Simulation summary

Within DFT-PBEsol, inverse spinel magnesium orthostannate (space group Imma, No. 74) is found to have an energy relative to the Fd-3m structure of -29.23 meV/atom.